DFT results

Task: estimate the DFT (PBEsol) result for Zn₂AsBr (I4̄2d, #122).
Answer: second-order elastic constant C13 34.93 GPa, second-order elastic constant C33 66.18 GPa, second-order elastic constant C44 21.51 GPa, Voigt-Reuss-Hill Poisson ratio ν_VRH 0.328, longitudinal sound velocity vl (polycrystalline) 3.656 km/s and shear sound speed (polycrystalline) 1.848 km/s

Q: What does DFT (PBEsol) give for Mg₂Be₃STe₄ (R3m, #160)?
A: The second-order elastic constant C13 is 29.24 GPa, the second-order elastic constant C33 is 116.9 GPa, the second-order elastic constant C44 is 14.17 GPa, the Voigt-Reuss-Hill Poisson ratio ν_VRH is 0.333, the longitudinal sound velocity vl (polycrystalline) is 4.205 km/s and the shear sound speed (polycrystalline) is 2.104 km/s.

Task: estimate the DFT (PBEsol) result for FeIn₂Si (P6₃/mmc, #194).
Answer: second-order elastic constant C13 65.14 GPa, second-order elastic constant C33 51.17 GPa, second-order elastic constant C44 17.62 GPa, largest local spin magnetic moment μ_spin 0.979 μB, Voigt-Reuss-Hill Poisson ratio ν_VRH 0.358 and longitudinal sound velocity vl (polycrystalline) 3.706 km/s

Task: estimate the DFT (PBEsol) result for SrGaTlS₄ (P4/nbm, #125).
Answer: second-order elastic constant C13 16.34 GPa, second-order elastic constant C33 109.0 GPa, second-order elastic constant C44 15.81 GPa, Voigt-Reuss-Hill Poisson ratio ν_VRH 0.264, longitudinal sound velocity vl (polycrystalline) 3.581 km/s and shear sound speed (polycrystalline) 2.029 km/s

Task: estimate the DFT (PBEsol) result for ScAuO2 (R-3m).
Answer: second-order elastic constant C13 119.0 GPa, second-order elastic constant C33 386.3 GPa, second-order elastic constant C44 18.48 GPa and Voigt-Reuss-Hill Poisson ratio ν_VRH 0.368

Task: estimate the SG4 result for Sc2InGaO6 (P-3m1).
Answer: second-order elastic constant C13 85.62 GPa, second-order elastic constant C33 261.1 GPa, second-order elastic constant C44 62.96 GPa, Voigt-Reuss-Hill Poisson ratio ν_VRH 0.380, longitudinal sound velocity vl (polycrystalline) 6.665 km/s and shear sound speed (polycrystalline) 2.930 km/s

Task: estimate the DFT (PBEsol) result for ScPtNiZn (I4̄m2, #119).
Answer: second-order elastic constant C13 141.9 GPa, second-order elastic constant C33 212.2 GPa, second-order elastic constant C44 83.05 GPa, Voigt-Reuss-Hill Poisson ratio ν_VRH 0.341, longitudinal sound velocity vl (polycrystalline) 4.701 km/s and shear sound speed (polycrystalline) 2.311 km/s

Task: estimate the DFT (PBEsol) result for NiTiAl₂ (P3m1, #156).
Answer: second-order elastic constant C13 74.83 GPa, second-order elastic constant C33 245.4 GPa, second-order elastic constant C44 28.95 GPa, intraband plasma frequency ωp (isotropic average) 2.539 eV, ħω_p,ab 2.330 eV and c-axis Drude plasma frequency 2.912 eV

Task: estimate the DFT (PBEsol) result for SrGaPO (P3m1, #156).
Answer: second-order elastic constant C13 43.48 GPa, second-order elastic constant C33 108.3 GPa, second-order elastic constant C44 37.56 GPa, Voigt-Reuss-Hill Poisson ratio ν_VRH 0.272, longitudinal sound velocity vl (polycrystalline) 5.372 km/s and shear sound speed (polycrystalline) 3.008 km/s

Task: estimate the DFT (PBEsol) result for SrSnTe₂ (R3̄m, #166).
Answer: second-order elastic constant C13 32.50 GPa, second-order elastic constant C33 62.19 GPa, second-order elastic constant C44 37.06 GPa, Voigt-Reuss-Hill Poisson ratio ν_VRH 0.263, longitudinal sound velocity vl (polycrystalline) 3.545 km/s and shear sound speed (polycrystalline) 2.010 km/s

Q: What does DFT (PBEsol) give for scandium(III) selenide (R3̄, #148)?
A: The second-order elastic constant C13 is 31.58 GPa, the second-order elastic constant C33 is 90.98 GPa, the second-order elastic constant C44 is 32.98 GPa, the Voigt-Reuss-Hill Poisson ratio ν_VRH is 0.240, the longitudinal sound velocity vl (polycrystalline) is 4.561 km/s and the shear sound speed (polycrystalline) is 2.669 km/s.

Q: What does DFT (PBEsol) give for CaMg₂PAs (P3m1, #156)?
A: The second-order elastic constant C13 is 28.97 GPa, the second-order elastic constant C33 is 93.51 GPa, the second-order elastic constant C44 is 45.38 GPa, the Voigt-Reuss-Hill Poisson ratio ν_VRH is 0.211, the longitudinal sound velocity vl (polycrystalline) is 6.145 km/s and the shear sound speed (polycrystalline) is 3.717 km/s.

Task: estimate the DFT (PBEsol) result for Li₂BaSrP₂ (P3̄m1, #164).
Answer: second-order elastic constant C13 27.24 GPa, second-order elastic constant C33 66.56 GPa, second-order elastic constant C44 36.93 GPa, Voigt-Reuss-Hill Poisson ratio ν_VRH 0.197, longitudinal sound velocity vl (polycrystalline) 5.018 km/s and shear sound speed (polycrystalline) 3.081 km/s

Task: estimate the HSE06 hybrid DFT result for Lu₂ZrIn (P4/mmm, #123).
Answer: second-order elastic constant C13 58.95 GPa, second-order elastic constant C33 85.12 GPa, second-order elastic constant C44 75.77 GPa, Voigt-Reuss-Hill Poisson ratio ν_VRH 0.239, longitudinal sound velocity vl (polycrystalline) 3.745 km/s and shear sound speed (polycrystalline) 2.194 km/s

Task: estimate the DFT (PBEsol) result for KLi₂AsBr₆ (R3̄, #148).
Answer: second-order elastic constant C13 5.83 GPa, second-order elastic constant C33 18.17 GPa, second-order elastic constant C44 4.64 GPa, Voigt-Reuss-Hill Poisson ratio ν_VRH 0.265, longitudinal sound velocity vl (polycrystalline) 2.650 km/s and shear sound speed (polycrystalline) 1.499 km/s

Q: What does DFT (PBEsol) give for MoRuSi (I4mm, #107)?
A: The second-order elastic constant C13 is 208.6 GPa, the second-order elastic constant C33 is 390.3 GPa, the second-order elastic constant C44 is 143.3 GPa, the intraband plasma frequency ωp (isotropic average) is 4.821 eV, the ħω_p,ab is 5.254 eV and the c-axis Drude plasma frequency is 3.811 eV.